LAK + Landauer transport gives Ta at the Σ11(113)[1-10] STGB in bcc Mo (sitting substitutionally on Mo positions, solute excess counted as 3.04 solute atoms per nm²) (remark: the same calculation in r2SCAN missed its lab check on pure metals' clean boundaries; may not be converged) a ΔγGB (specific resistance change from the clean GB) of -0.016 fΩ m², an areal resistance of 0.894 fΩ m², an average electron reflection coefficient of 51.2 % and an area-normalised Landauer conductance, G/A of 0.5734 ×10¹⁵ S/m².

LAK + Landauer transport gives P solute at the Cu Σ5(310)[001] STGB (fcc) (sitting substitutionally on Cu positions, solute excess counted as 2.47 solute atoms per nm²) (remark: the same calculation in r2SCAN missed its lab check on pure metals' clean boundaries; may not be converged) a ΔγGB (specific resistance change from the clean GB) of 0.207 fΩ m², an areal resistance of 0.364 fΩ m², an average electron reflection coefficient of 29.3 % and an area-normalised Landauer conductance, G/A of 0.8070 ×10¹⁵ S/m².

r2SCAN + Landauer transport predicts that C interstitial at the asymmetric Σ75 (3 -4 0)/(2 -11 10) grain boundary in fcc Ir (misorientation 52.2°) (160 sites prescreened with a machine-learned potential, this one at rank 51 from the most stable, 0.9 solute atoms per square nanometre) (remark: this method missed its lab check on pure metals' clean boundaries) has a ΔγGB (specific resistance change from the clean GB) of 0.003 fΩ m², an areal resistance of 0.590 fΩ m², a mean electron reflectance with the (3 -4 0) grain as the incident side of 54.8 %, a mean electron reflectance with the (2 -11 10) grain as the incident side of 54.1 % and an area-normalised Landauer conductance, G/A of 0.9228 ×10¹⁵ S/m².

PBEsol + Landauer transport predicts that Cu at the (10-12)[1-210] symmetric tilt grain boundary in hcp Ru (substituting for Ru, 5.84 solute atoms per nm²) (remark: the same calculation in r2SCAN missed its lab check on pure metals' clean boundaries; may not be converged) has a ΔγGB (specific resistance change from the clean GB) of 0.034 fΩ m², an areal resistance of 0.578 fΩ m², an average electron reflection coefficient of 50.1 % and an area-normalised Landauer conductance, G/A of 0.8652 ×10¹⁵ S/m².

PBEsol + Landauer transport predicts that manganese replacing aluminum at a Σ5 (310)[001] symmetrical tilt boundary in CsCl-structured RuAl (areal solute density 1.18 atoms/nm²) (remark: the same calculation in r2SCAN missed its lab check on pure metals' clean boundaries; what a magnetic solute adds depends strongly on the functional; may not be converged) has a ΔγGB (specific resistance change from the clean GB) of -0.010 fΩ m², an areal resistance of 2.24 fΩ m², an average electron reflection coefficient of 74.6 % and an area-normalised Landauer conductance, G/A of 0.3334 ×10¹⁵ S/m².